Calculated properties

formula	symmetry	system	functional	remark	equilibrium activation energy for diffusion by the Ir vacancy mechanism, relative to its most stable site (Ir-rich limit) [eV]	Q (V_Ir mechanism, equilibrium, Si-rich, from the most stable site) [eV]
orthorhombic IrSi	No. 62	Cr impurity, rich limits from the elemental reference phases or the onset of spontaneous vacancy formation, neglecting secondary compound phases	r2SCAN meta-GGA	this method missed its lab check	4.86	3.37